CoCu3 in R-3m; EAM (force field); bulk modulus: 134 GPa
RbGaF4 in I-4m2; PBE; bulk modulus: 15 GPa
Cd3Se2Te in P-3m1; PBE+D3(BJ); bulk modulus: 62 GPa
InCuGa2O4 in P-6m2; PBE; bulk modulus: 136 GPa
CSiO4 in F-43m; PBE; bulk modulus: 179 GPa
Fe2CoPt in Pmmm; PET-OMat-S (machine-learned potential) (remark: doubtful: it relaxed to a cell whose proportions differ from the given one's by over 8%); bulk modulus: 185 GPa
LiInTe2 (lithium indium telluride) in I-42d, on the lattice of LiGaTe2; PET-OMat-S (machine-learned potential); bulk modulus: 36 GPa
IrPt3Si4 in Pm; PET-MAD-S 1.6 (machine-learned potential); bulk modulus: 167 GPa